Calculated properties

HSE06 ΔSCF on r2SCAN geometries gives the Ge_{Cd} defect in zinc-blende CdTe [F-43m, cubic] (charge +2, atom: Cd with 4 Te at 2.81 to 2.98 Å, 4.7 Å from the defect) (remark: such values missed their lab check, which had only other elements) a Cd 3d XPS chemical shift relative to the defect-free host of 0.59 eV.